First-principles data

Formula & System & Method & Remark & Result \\
\hline
bare Si(001)-2×1 surface & reaction SiH3CH3(g) → SiH3* + CH3* (dissociative adsorption; the two halves go to the two atoms of one dimer) at whichever two nearby dimer atoms give the lowest path (bare Si and bare Si), 2.36 nm² supercell & RPBE//r2SCAN+rVV10 & not checked against measurements & ΔE_ads before reaction (negative if bound) 0.07 eV; reaction energy ΔE, separated reactants → product -1.63 eV \\
OH-terminated α-quartz SiO2(0001) (9.7 geminal silanols/nm²) & etch step (*O)2Si(OH)2 + HCl(g) → (*O)2SiCl(OH) + H2O(g) (HCl replacing OH), 1.44 nm² supercell & HSE06-D3(BJ)//r2SCAN+rVV10 & not checked against measurements & adsorption energy of the reactant in the initial state, negative when bound -0.33 eV; reaction energy from the separated reactants to the separated products 0.41 eV; reaction energy from the separated reactants to the adsorbed products, before desorption -0.12 eV; product desorption energy 0.53 eV \\